Calculated properties

Sn2GeSe2S [Cm] / r²SCAN (remark: doubtful: it relaxed to a cell whose proportions differ from the given one's by over 8%) / bulk modulus: 25 GPa
SrPdCd [P-6m2] / GGA-PBEsol / bulk modulus: 48 GPa
WNi2 [Immm] / SevenNet-l3i5 (machine-learned potential) / bulk modulus: 253 GPa
SrTiNb2O8 [C2/m] / SevenNet-0 (machine-learned potential) / bulk modulus: 51 GPa
Co2FePb [Fm-3m] / GGA-PBEsol / bulk modulus: 161 GPa
AuIrS2 [R-3m] / GGA-PBEsol / bulk modulus: 135 GPa
VMo2W3 [P4/mmm] / HSE / bulk modulus: 297 GPa
TiCu2 [Fd-3m] / SevenNet-l3i5 (machine-learned potential) / bulk modulus: 140 GPa
Sr4Mg2SbAs3 [Cm] / PET-OMat-S (machine-learned potential) / bulk modulus: 37 GPa
LaScNi4In2 [P-6m2] / GGA-PBEsol / bulk modulus: 98 GPa
NiAgIn4 [P4/mmm] / PET-OMat-S (machine-learned potential) / bulk modulus: 53 GPa
Mg2Sc3Ag [P4/mmm] / GGA-PBEsol / bulk modulus: 60 GPa
Co5PtCu6 [P-62m] / r²SCAN / bulk modulus: 180 GPa
Au5SiP [P4/mmm] / GGA-PBEsol / bulk modulus: 139 GPa
LiCuGa2Se4 [I-42m] / PET-OMAD-S (machine-learned potential) / bulk modulus: 52 GPa
ordered Cd0.6Zn0.4Se0.4Te0.6 [Imm2] / GGA-PBEsol / bulk modulus: 49 GPa
BaLaSn2O6 [Fm-3m] / SevenNet-l3i5 (machine-learned potential) / bulk modulus: 139 GPa
Fe3RuPt4 [I4/mmm] / GGA-PBEsol (remark: not the ground state) / bulk modulus: 251 GPa
In6BiSb2Te2Se [C2/m] / PET-MAD-S 1.6 (machine-learned potential) / bulk modulus: 50 GPa
NaCaScF6 [P3] / SevenNet-0 (machine-learned potential) / bulk modulus: 87 GPa
ZrNiCuAl [F-43m] / MACE-MPA-0 (machine-learned potential) / bulk modulus: 144 GPa
Ta8Ag [I4/mmm] / EAM (force field) / bulk modulus: 171 GPa
TaTiMo10 [C2/m] / GGA-PBEsol / bulk modulus: 260 GPa
Mo3SSe5 [P3m1] / r2SCAN+rVV10 / bulk modulus: 46 GPa